Calculated properties

## tetragonal ZrTi₂PdO (space group No. 140), C_O center, substituted fraction x = 1/6
r²SCAN results
cell parameter a: 5.649 Å
unit-cell edge length c: 9.258 Å
doped-site bond distance d_avg, averaged over the 6 nearest neighbours: 2.135 Å
ΔV_atom/V_atom: 0.712 %